DFT results

Q: What does r2SCAN give for a (100) slab of SnSi4C (Imm2, no. 44) (thickness t = 5.4 Å)?
A: The average DOS within approximately ±0.2 eV of the Fermi level is 0.328 states/eV per atom.

Task: estimate the rMGGAC result for Hf6HgBiPb (P-6, no. 174).
Answer: average DOS within approximately ±0.4 eV of the Fermi level 0.548 states/eV per atom

Q: What does r2SCAN give for Ca4Zn2Cd2AsP3 (Pm)?
A: The ΔH_f is -0.85 eV per atom.

Task: estimate the PBEsol result for a neutral Cu vacancy in AuCu2Zn (P4/mmm) (32-atom cell).
Answer: average DOS within approximately ±0.4 eV of the Fermi level 0.302 states/eV per atom

Q: What does r²SCAN+SOC give for the (101) surface of Ru2CoAl3 (P4/mmm) (8.4 Å film) (remark: doubtful)?
A: The average DOS within approximately ±0.2 eV of the Fermi level is 0.578 states/eV per atom.

Q: What does PBEsol give for a (001) slab of lanthanum diarsenide (LaAs2) (P21/c, no. 14) (thickness t = 10.2 Å)?
A: The surface energy γ is 1.02 J/m2.

Task: estimate the r²SCAN+SOC result for ScCu2Ga3 (P6/mmm, no. 191).
Answer: volume per atom 15.3 Å3/atom

Q: What does rVV10 give for a neutral Nb vacancy (next to 4 S and 2 Se) in NbMoS2Se2 (Imm2) (24-atom cell)?
A: The average DOS within approximately ±0.4 eV of the Fermi level is 0.312 states/eV per atom.

Task: estimate the r2SCAN result for Ag substituting for Ca in Ca2SiS4 (Fddd) (1 in 8).
Answer: substitution energy E_sub 5.44 eV

Task: estimate the PBEsol result for RbKCa2Sb2 (P4mm).
Answer: m_h* (harmonic average over directions) 2.490 m0

Q: What does HSE06 give for MgHfTiO5 (Cmc21, no. 36)?
A: The theoretical band gap is 4.93 eV.

Task: estimate the HSE03 result for RhCo3 (P63/mmc) (remark: doubtful: the cells may be in different spin or electronic states, so their differences needn't come from the stated change).
Answer: magnetic moment 1.70 μ_B/atom